{"formula": "(1 0 0)-oriented monoclinic RuCoSi2 surface", "sg": "P2_1", "case": "13.8 Å slab", "xc": "PBE", "surface formation energy [J/m²]": 2.35}
{"formula": "(1 0 0)-oriented monoclinic Ni5Ag2 surface", "sg": "C2/m", "case": "15.3 Å slab", "xc": "PBE", "density of electronic states g(E) within roughly 0.2 eV on either side of the Fermi level [states/eV per atom]": 1.378, "DOS spin polarization near E_F [%]": -69.47, "largest local magnetic moment (spin contribution) [μB]": 0.714}
{"formula": "trigonal CdZnTe2", "sg": "P3m1", "case": "Mn incorporated on the Zn sublattice (Mn_Zn), 1 in every 9 substituted", "xc": "PBE", "lattice parameter a [Å]": 4.520, "lattice constant c [Å]": 7.458, "average nearest-neighbor distance at the 4-coordinate dopant site [Å]": 2.753, "change in cell volume per atom [%]": 0.292}
{"formula": "triclinic GaAl6SiAs8", "sg": "P1", "case": "near pair", "xc": "PET-OMAD-S+D3(BJ) (machine-learned potential)", "pair interaction energy (negative = attractive) [eV]": 0.487}